GaN, vacancy–fluorine complex (Vac(Ga)–F(N)), charge +2, spin 3/2, about Cs symmetry, nucleus: Ga with 4 N at 1.93 to 1.94 Å, 1.93 Å from the atom with the most spin, mean of 2 alike, the lower in isotropic coupling's size of 2 such by PBEsol on HSE06 geometries (remark: a state with opposed spins is lower; the ground state is unsure) => ⁶⁹Ga quadrupolar coupling constant C_Q 10.3 MHz, site spin magnetisation (Voronoi-cell integration) -0.001 electrons